First-principles data

We ran SevenNet-l3i5+D3(BJ) (machine-learned potential) on a substitutional Se impurity at the Te site in ordered Mg₀.₇₅Hg₀.₂₅Te (space group P4̄3m) (on 1 of 16 sublattice sites) and found that its substitution energy is -0.56 eV.
When a substitutional Fe impurity at the Pd site in Pd1 Pt5 (space group P4/mmm) (on 1 of 4 sublattice sites) is calculated with r²SCAN (remark: doubtful), the substitution energy is -0.96 eV.
When a substitutional Pt impurity at the Rh site in Al1 Ir1 Rh1 Zn1 (space group F4̄3m) (on 1 of 8 sublattice sites) is calculated with LDA, the density of states within about 0.4 eV of the Fermi level is 0.275 states/eV per atom.
We ran PBEsol on a substitutional Ge impurity at the P site (site 1 of 3) in ordered Ga₀.₄Al₀.₆P (space group I4̄m2) (on 1 of 25 sublattice sites) (remark: doubtful) and found that its net spin moment of the cell is 0.208 μB and its largest spin moment on one atom is 0.030 μB.